DFT results

[PBEsol] Co₂CuNi (Pmm2, No. 25): formation energy = 0.10 eV atom⁻¹
[PET-MAD-S 1.6 (machine-learned potential)] AlAs₃GaIn₂Sb (Pmm2, No. 25): formation energy = -0.38 eV atom⁻¹
[PBEsol] HfO₈Ta₂W (P1̄, No. 2): formation energy = -2.65 eV atom⁻¹
[MS2] Mo₂Se₃Te₃W (Cm, No. 8) (remark: doubtful: it includes the strain energy of another functional's geometry): formation energy = -0.43 eV atom⁻¹
[PBEsol] N₈Nb₇Ta (Pmm2, No. 25): formation energy = -1.35 eV atom⁻¹
[PBE] SnCrTe3, sheet (remark: doubtful: it includes the strain energy of another functional's geometry): formation energy = -0.12 eV atom⁻¹
[r2SCAN] C₆Ge₅Sn (Cm, No. 8): formation energy = 0.42 eV atom⁻¹
[SevenNet-0 (machine-learned potential)] AlAs₂Ga₂Sb (Imm2, No. 44): formation energy = -0.30 eV atom⁻¹
[MACE-MPA-0 (machine-learned potential)] In₄P₃Sb (I4̄2m, No. 121): formation energy = -0.18 eV atom⁻¹
[r2SCAN] SrCaOsH6 (F-43m): formation energy = -0.68 eV atom⁻¹
[WC] rock-salt SrO (Fm-3m): formation energy = -2.83 eV atom⁻¹; vs experimental value: formation enthalpy -3.068 eV/atom (NaCl type, 298 K)
[PBEsol] Ge₃Pb₂SiSn₆ (C2, No. 5) (remark: doubtful: it includes the strain energy of another functional's geometry): formation energy = 0.14 eV atom⁻¹
[PW91] CdHgS2 (P3m1): formation energy = -0.49 eV atom⁻¹
[PBEsol] Sb4SeTe5 (C2/m): formation energy = -0.15 eV atom⁻¹
[PET-OMAD-S (machine-learned potential)] GeSi₂Sn (Fmm2, No. 42): formation energy = 0.17 eV atom⁻¹
[MACE-MPA-0+D3(BJ) (machine-learned potential)] Hf₂SSe₃, 2D form: formation energy = -1.35 eV atom⁻¹
[PET-OMat-S (machine-learned potential)] CrHf₄N₆Ti (Cmmm, No. 65): formation energy = -1.57 eV atom⁻¹
[PBE] N₈Sc₇Zr (Fm3̄m, No. 225): formation energy = -1.93 eV atom⁻¹
[PBE] Sn3C5 (P-43m) (remark: doubtful: it includes the strain energy of another functional's geometry): formation energy = 1.16 eV atom⁻¹
[vdW-DF-cx] Al₃IrRh₂ (P3̄m1, No. 164) (remark: doubtful: it includes the strain energy of another functional's geometry): formation energy = -1.04 eV atom⁻¹
[SevenNet-l3i5 (machine-learned potential)] AlCTaTi (P3̄m1, No. 164): formation energy = -0.68 eV atom⁻¹
[BLYP] Bi4Sb2S9, sheet (remark: doubtful: it includes the strain energy of another functional's geometry): formation energy = -0.23 eV atom⁻¹
[r2SCAN+rVV10] FeMnNi (I4mm, No. 107) (remark: not the ground state; doubtful: it includes the strain energy of another functional's geometry): formation energy = 0.04 eV atom⁻¹
[optB88-vdW] Hg₂MnO₆Re (Fm3̄m, No. 225) (remark: not the ground state; doubtful: it includes the strain energy of another functional's geometry): formation energy = -1.27 eV atom⁻¹